DFT results

Task: estimate the optB88-vdW//PBE0-D3(BJ) result for the gas-phase reaction BH2N(CH3)2 → BH2NCH3 + CH3 (remark: not checked against measurements).
Answer: enthalpy change for the reaction at 298 K 345.7 kJ/mol

Task: estimate the ωB97M(2)//PBE0-D3(BJ) result for the gas-phase reaction CH3C(CH3)2CH3 → CH3C(CH3)CH3 + CH3.
Answer: enthalpy change for the reaction at 298 K 372.4 kJ/mol

Q: What does PBE0-D3(BJ)//ωB97X-D3(BJ) give for the gas-phase abstraction Ru(PhEt)(chd) + H → Ru(cyclo[CH2CHCHCHCHCH])(PhEt) + H2 (PhEt: ethylbenzene, chd: 1,3-cyclohexadiene) (remark: the same calculation in ωB97M-V missed its lab check on transition metals' reaction enthalpies)?
A: The molar reaction enthalpy ΔrH at T = 298 K is -66.8 kJ/mol.

Task: estimate the CCSD(T)//PBE0-D3(BJ) result for the gas-phase reaction cyclo[C(CH3)CH2CH2CH2CH] → MeCpH + H2 (MeCpH: 1-methylcyclopentadiene) (remark: not checked against measurements).
Answer: enthalpy change for the reaction at 298 K 103.4 kJ/mol

Task: estimate the ωB97M-V//ωB97X-D3(BJ) result for the protonolysis reaction NbF₅ + HN(CH₃)₂ → Nb(N(CH₃)₂)F₄ + HF in the gas phase (remark: this method missed its lab check on transition metals' reaction enthalpies).
Answer: molar reaction enthalpy ΔrH at T = 298 K 42.7 kJ/mol, ΔrG(100 °C, 1 bar) 46.1 kJ/mol, ΔrG(200 °C, 1 bar) 47.3 kJ/mol, ΔrG(300 °C, 1 bar) 48.4 kJ/mol and ΔrG(400 °C, 1 bar) 49.4 kJ/mol

Task: estimate the RPBE//PBE0-D3(BJ) result for the gas-phase reaction SiH3Br → SiH3 + Br (remark: not checked against measurements).
Answer: enthalpy change for the reaction at 298 K 350.2 kJ/mol

Q: What does PW6B95-D3(BJ)//ωB97X-D3(BJ) give for the oxidative addition reaction Pt(PF₃)₃ + SiH₄ → PtH(SiH₃)(PF₃)₃ in the gas phase (remark: the same calculation in ωB97M-V missed its lab check on transition metals' reaction enthalpies)?
A: The molar reaction enthalpy ΔrH at T = 298 K is -30.2 kJ/mol.

Task: estimate the CCSD(T)//ωB97X-D3(BJ) result for the gas-phase ligand-exchange reaction Ga(C₂H₅)₃ + AlCl₃ → Ga(C₂H₅)₂Cl + Al(C₂H₅)Cl₂ (remark: not checked against measurements).
Answer: molar reaction enthalpy ΔrH at T = 298 K -6.3 kJ/mol

Q: What does r2SCAN+rVV10//PBE0-D3(BJ) give for the gas-phase reaction MoO2Br → MoO2 + Br (remark: not checked against measurements)?
A: The enthalpy change for the reaction at 298 K is 393.3 kJ/mol.

Q: What does ωB97M-V//ωB97X-D3(BJ) give for the gas-phase ligand exchange Ni(tmeda)Cl2 + Si2H6 → NiH(tmeda)Cl + SiH3SiH2Cl (tmeda: tetramethylethylenediamine) (remark: not checked against measurements; a ground state's spin is unsure)?
A: The molar reaction enthalpy ΔrH at T = 298 K is 82.7 kJ/mol, the ΔrG(100 °C, 1 bar) is 73.5 kJ/mol, the ΔrG(200 °C, 1 bar) is 71.0 kJ/mol, the ΔrG(300 °C, 1 bar) is 68.6 kJ/mol and the ΔrG(400 °C, 1 bar) is 66.2 kJ/mol.

Q: What does ωB97M-V//PBE0-D3(BJ) give for the gas-phase reaction TiCp(OMe)3 → TiCpH(OMe)2 + HCHO (remark: not checked against measurements)?
A: The ΔH(298 K) of reaction is 201.7 kJ/mol, the free energy change ΔG for the reaction at 298 K, 1 bar is 158 kJ/mol, the free energy change ΔG for the reaction at 500 K, 1 bar is 126 kJ/mol and the free energy change ΔG for the reaction at 700 K, 1 bar is 95 kJ/mol.

Task: estimate the PBE0-D3(BJ)//ωB97X-D3(BJ) result for the gas-phase reaction MoO2Br2 + SiH3NHSiH3 → MoO2(N(SiH3)2)Br + HBr (second reactant: a molecular model of an imide bridge; surface modeled: silicon nitride) (remark: not checked against measurements).
Answer: molar reaction enthalpy ΔrH at T = 298 K 30.3 kJ/mol

Q: What does PBE0-D3(BJ)//ωB97X-D3(BJ) give for the gas-phase protolysis MoCp(CO)2(NO) + HCl → MoCl(CO)2(NO) + CpH (remark: the same calculation in ωB97M-V missed its lab check on transition metals' reaction enthalpies)?
A: The molar reaction enthalpy ΔrH at T = 298 K is 97.9 kJ/mol.

Task: estimate the r2SCAN-D4//PBE0-D3(BJ) result for the gas-phase reaction AsH2(nPr) → AsH + C3H8 (remark: not checked against measurements).
Answer: ΔH(298 K) of reaction 123.1 kJ/mol

Task: estimate the PBE0-D3(BJ)//ωB97X-D3(BJ) result for the gas-phase oxygen transfer RhCl(CO)2 + N2O → RhOCl(CO)2 + N2 (remark: the same calculation in ωB97M-V missed its lab check on transition metals' reaction enthalpies).
Answer: molar reaction enthalpy ΔrH at T = 298 K -19.6 kJ/mol

Task: estimate the PBE0-D3(BJ)//ωB97X-D3(BJ) result for In(CH₃)₃ + SiF₂ → In(SiF₂CH₃)(CH₃)₂ (insertion, gas phase).
Answer: molar reaction enthalpy ΔrH at T = 298 K -194.2 kJ/mol

Task: estimate the ωB97M-V//PBE0-D3(BJ) result for the gas-phase reaction ZrCp2Cl2 → ZrCpCl2 + Cp (remark: not checked against measurements).
Answer: enthalpy change for the reaction at 298 K 370.3 kJ/mol

Task: estimate the CCSD(T)//ωB97X-D3(BJ) result for the bimolecular gas-phase abstraction step SiH₃ + MoO₂F₂ → SiH₃F + MoO₂F (remark: the same calculation in ωB97M-V missed its lab check on transition metals' reaction enthalpies).
Answer: molar reaction enthalpy ΔrH at T = 298 K -87.1 kJ/mol

Task: estimate the PW6B95-D3(BJ)//ωB97X-D3(BJ) result for MoO₂F₂ + SiCl₂ → MoO₂(SiCl₂F)F (insertion, gas phase) (remark: the same calculation in ωB97M-V missed its lab check on transition metals' reaction enthalpies; a species has a lower, rearranged form).
Answer: molar reaction enthalpy ΔrH at T = 298 K -157.8 kJ/mol

Task: estimate the ωB97M-V//PBE0-D3(BJ) result for the gas-phase reaction Pb(OMe)2 → PbH(OMe) + HCHO (remark: not checked against measurements).
Answer: ΔH(298 K) of reaction 143.2 kJ/mol, free energy change ΔG for the reaction at 298 K, 1 bar 100 kJ/mol, free energy change ΔG for the reaction at 500 K, 1 bar 68 kJ/mol and free energy change ΔG for the reaction at 700 K, 1 bar 36 kJ/mol

Q: What does ωB97M(2)//PBE0-D3(BJ) give for the gas-phase reaction SiMe(NMe2)3 → SiHMe(NMe2)2 + MeN=CH2 (remark: not checked against measurements)?
A: The ΔH(298 K) of reaction is 162.7 kJ/mol.

Task: estimate the PBE0-D3(BJ) result for the gas-phase reaction Co(acac)3 + NH3 → Co(NH2)(acac)2 + Hacac (acac: acetylacetonato) (remark: not checked against measurements; a ground state's spin is unsure).
Answer: ΔH(298 K) of reaction 109.1 kJ/mol and entropy of reaction at 298 K and 1 bar 96 J/(mol K)

Task: estimate the ωB97M-V//ωB97X-D3(BJ) result for the gas-phase ligand exchange SiCl4 + AlH(CH3)2 → SiHCl3 + Al(CH3)2Cl (remark: not checked against measurements).
Answer: molar reaction enthalpy ΔrH at T = 298 K -84.3 kJ/mol, ΔrG(100 °C, 1 bar) -89.9 kJ/mol, ΔrG(200 °C, 1 bar) -91.3 kJ/mol, ΔrG(300 °C, 1 bar) -92.6 kJ/mol and ΔrG(400 °C, 1 bar) -93.8 kJ/mol

Q: What does RPBE//PBE0-D3(BJ) give for the gas-phase reaction CH3NHCCH → CH3NCCH + H (remark: not checked against measurements)?
A: The enthalpy change for the reaction at 298 K is 305.0 kJ/mol.

Task: estimate the rev-vdW-DF2//PBE0-D3(BJ) result for the gas-phase reaction WOCl → WCl + O (remark: not checked against measurements).
Answer: enthalpy change for the reaction at 298 K 783.4 kJ/mol

Task: estimate the ωB97M-V//PBE0-D3(BJ) result for the gas-phase reaction CH3C(CH3)O → CH3CO + CH3.
Answer: enthalpy change for the reaction at 298 K 354.4 kJ/mol

Task: estimate the PBE0-D3(BJ) result for the gas-phase reaction Rh(Me-amd)(CO)2 → Rh(Me-amd)(CO) + CO (Me-amd: N,N'-dimethylacetamidinate) (remark: not checked against measurements).
Answer: enthalpy change for the reaction at 298 K 225.5 kJ/mol and entropy of reaction at 298 K and 1 bar 157 J/(mol K)

Task: estimate the ωB97M(2)//PBE0-D3(BJ) result for the gas-phase reaction GeMe3(NHiPr) → GeMe3(NH2) + propene (remark: not checked against measurements).
Answer: ΔH(298 K) of reaction 67.3 kJ/mol

Task: estimate the r2SCAN-D4//ωB97X-D3(BJ) result for the gas-phase oxygen transfer Ir(acac)(CO)2 + N2O → IrO(acac)(CO)2 + N2 (acac: acetylacetonate) (remark: the same calculation in ωB97M-V missed its lab check on transition metals' reaction enthalpies).
Answer: molar reaction enthalpy ΔrH at T = 298 K 35.6 kJ/mol

Task: estimate the CCSD(T)//PBE0-D3(BJ) result for the gas-phase reaction Pt(CH3)3Cp → Pt(cyclo[CCHCHCHCH])(CH3)2 + CH4 (remark: not checked against measurements).
Answer: enthalpy change for the reaction at 298 K 172.8 kJ/mol

Task: estimate the r2SCAN-D4//PBE0-D3(BJ) result for the gas-phase reaction TiF4 + H2 → TiHF3 + HF (remark: not checked against measurements).
Answer: ΔH(298 K) of reaction 205.9 kJ/mol

Task: estimate the ωB97M(2)//PBE0-D3(BJ) result for the gas-phase reaction Si(NCO)4 + H2O → Si(NCO)3(OH) + HNCO (remark: not checked against measurements).
Answer: ΔH(298 K) of reaction -13.7 kJ/mol